With ωB97M-V//r2SCAN+rVV10, we obtain for the reaction PH3(g) + H* → PH2* + H2(g) (exchange with a surface group; the two bonds swap partners) at a surface Si atom on H-passivated Si(001)-(2×1) (surface cell area 2.36 nm²) (remark: not checked against measurements) a reactant adsorption energy (negative if bound) of -0.29 eV, an energy change on going from the separated reactants to the separated products of -0.21 eV, a reaction energy from separated reactants to adsorbed products, before desorption of -0.25 eV and an energy required to desorb the gaseous product of 0.05 eV.
Calculations on V-terminated C40 VSi2(10-10) with a flat, clean surface (cleaved so that the top layer lies 0.64 Å above the next layer, (Si), 1×1 cell) with r2SCAN (remark: not checked against measurements) yield a fraction of electrons reflected into a different band of 0.15.
Calculations on the gas-phase reaction SiCl3OCH(CH2N(CH3)2)(CH3) → CH3N(CH3)CH2CHCH2 + SiCl3OH with RPBE//PBE0-D3(BJ) (remark: the same calculation in ωB97M-V missed its lab check on main-group barriers) yield an enthalpy of activation at 298 K for a single step of 187.6 kJ/mol.
Calculations on an unsupported 6-cation-layer ZrO2 (110) slab cleaved from the tetragonal P42/nmc phase (reference cell for hkl: 3.6 × 3.6 × 5.2 Å, adsorbate loading per face: 1 NH3 per 26 Å²) with r2SCAN+rVV10 (remark: not checked against measurements; it may have no barrier to the lower form; sensitive to the arrangement of H; only metastable) yield an average cation–NH2 bond length for NH2 coordinated to 2 cations on the higher-vacuum-level face of 2.33 Å, an average partial charge (Bader) on NH2 attached to 2 cations on the face where the vacuum level is higher of -0.63 e, an avg. O bond length (O CN = 2, higher-E_vac side) of 2.02 Å, an average net Bader charge of O with 2 cation neighbors at the face with the higher E_vac of -1.26 e, an avg. O bond length (O CN = 3, higher-E_vac side) of 2.15 Å and an average net Bader charge of O with 3 cation neighbors at the face with the higher E_vac of -1.36 e.
Calculations on a regular In-O bond near the interface of amorphous Al2O3 on amorphous InGaZn4O7 (2.0 Å into the amorphous InGaZn4O7 from interface 2, total charge 0, reaction: among the atoms of In-O + HF, a step that breaks In-O, Zn-F, Zn-O, Zn-O, O-H and Al-O and forms In-F, Zn-O, Zn-O, Zn-F, O-Al, Al-O and O-H) with HISS + transition-state theory with a kT/h prefactor (remark: one path at one site in one model; a more direct path may be much lower; not checked against measurements) yield a log10(k_forward [s⁻¹]), ZPE included, at 125 °C of 5.3, a log10(k_forward [s⁻¹]), ZPE included, at 400 °C of 8.6, a base-10 logarithm of the reverse rate constant (s⁻¹) including zero-point energy at 125 °C of -4.7 and a base-10 logarithm of the reverse rate constant (s⁻¹) including zero-point energy at 400 °C of 2.7.
With HSE06 (relaxed in HSE06), we obtain for one N atom replacing one O atom in amorphous In-Ga-Zn oxide (In:Ga:Zn atomic ratio 2:1:3) (average over sites) (remark: a learned potential made the glass; not checked against measurements, and a related check on crystals missed) a correlation energy U including structural relaxation of -0.06 eV.
Calculations on the point defect Pd_i in hexagonal BN with HSE06 (remark: a lower state may be missing; a charge may not be stable; this method missed its lab check) yield a highest stable defect charge state of 2 e.
With PBEsol ΔSCF on HSE06 geometries, we obtain for a Zn atom (bonded to 4 O at 1.87 to 2.27 Å; 0.8 Å into the amorphous InGaZnO4 from the interface) in a stack of amorphous SiO2 on amorphous InGaZnO4 (model 2) (remark: atoms' shifts narrowly missed their lab check; one small model of the interface) a Zn 2p core-level shift with respect to the mean binding energy in the a-InGaZnO4 interior of 0.41 eV, a ΔEB(Zn 2p, initial state) relative to the amorphous InGaZnO4 interior mean of 0.30 eV and a screening contribution to the Zn 2p binding energy shift relative to the average in the amorphous InGaZnO4 interior of 0.11 eV.
Calculations on the gas-phase dissociative ionization e⁻ + Ru(dmbd) → Ru⁺ + dmbd + 2 e⁻ (dmbd: 2,3-dimethylbutadiene) with ωB97M-V//ωB97X-D3(BJ) (remark: not checked against measurements; unsure, as CCSD(T) disagrees; an atom's spin-orbit lowering may be too small) yield a thermochemical threshold at 0 K of 9.24 eV.
Calculations on one Li atom on free-standing graphene with a four-atom hole (one C and its three neighbours) whose 6 rim atoms each carry one H with r2SCAN+rVV10 (remark: this method missed its lab check) yield an E_sheet + E_free atom − E_sheet+atom at the most stable site of 1.95 eV, an ETS − E_free atom for penetration through the sheet of -1.32 eV, a ΔE at the most stable site vs. bulk Li of -0.33 eV, a relative energy of the pass-through transition state (zero: Li atom in its bulk) of 0.30 eV, a ΔE at the most stable site, relative to an adatom on the defect-free sheet of -0.57 eV and an energy relative to an adatom on the pristine sheet at the transition state for passing through of 0.07 eV.
With scalar-relativistic r2SCAN, we obtain for the H + Mo system (two neutral atoms in free space) (lowest-lying electronic state obtained) an energy of the highest occupied orbital at an internuclear distance of 0.05 Å of -3.59 eV, an energy of the highest occupied orbital at an internuclear distance of 0.07 Å of -3.68 eV, an energy of the highest occupied orbital at an internuclear distance of 0.1 Å of -3.95 eV, an energy of the highest occupied orbital at an internuclear distance of 0.125 Å of -4.13 eV, an energy of the highest occupied orbital at an internuclear distance of 0.15 Å of -4.15 eV and an energy of the highest occupied orbital at an internuclear distance of 0.2 Å of -4.02 eV.
Calculations on MeSH adsorbed on bare NiSi(010), in the setting Pnma, whose b is the shortest axis (coverage 0.89 per nm², reacted: split into CH3S (on Si) and H (on Si), 1 S-H bond opened) with vdW-DF2 (remark: not checked against measurements; the thin slab distorts; the surface is metastable, as it has a lower form; other products may be lower) yield an energy of reactive adsorption from the gas phase, negative for exothermic adsorption of -1.55 eV.